compound, space group, functional, reflectivity at 450 nm [%], reflectivity at 550 nm [%], reflectivity at 633 nm [%], reflectivity at 650 nm [%]
Ru4PdGa5, P4/mmm, r2SCAN, 44, 39, 36, 37
ScLaSb2, R-3m, r2SCAN+rVV10, 42, 41, 41, 41
GaZnRh2, Pmma, r2SCAN, 50, 51, 49, 49
Bi2NiLa, P4/nmm, r2SCAN+rVV10, 40, 52, 48, 47
GaCo2Mg, P4/mmm, r2SCAN, 52, 52, 52, 52
Al3PdSr2, P6_3/mmc, r2SCAN, 56, 50, 50, 50
Sn3Ni12Nb, P4/mmm, r2SCAN, 55, 59, 65, 66
Al9Pd4Sc11, Cmmm, r2SCAN, 54, 57, 57, 57
GaPdY, P-6m2, r2SCAN, 45, 64, 65, 65
TlK2SeS, P2_1/m, r2SCAN+rVV10, 16, 14, 31, 33
La2NiZn5, Cmcm, r2SCAN, 57, 60, 62, 63
AlAgLa4, P2_1/m, r2SCAN, 58, 64, 66, 65
Ru4BaAs12 skutterudite, -, r2SCAN, 50, 47, 42, 40
TmAsS, Pnma, r2SCAN, 35, 47, 50, 51
Zn3AuCu, P2_1/m, r2SCAN, 68, 66, 66, 67
Au2Zr2Mg, P4/mbm, r2SCAN, 54, 53, 57, 58
Sc4Se2S, Cmmm, r2SCAN, 40, 52, 60, 59
SrPd4Al8, I4/mmm, r2SCAN, 51, 53, 53, 54
ZnAuZr, P6_3/mmc, r2SCAN, 57, 61, 61, 60
GaAuBa2P, P2_1/m, r2SCAN+rVV10, 40, 32, 29, 31
Zn7Au2, P-3m1, r2SCAN, 73, 74, 74, 74
AlAu3Sc, C2/m, r2SCAN, 53, 56, 58, 58
Sn4ZnMg5, P4/mmm, r2SCAN, 76, 83, 85, 86
InMg3N, Pm-3m, r2SCAN, 39, 57, 71, 71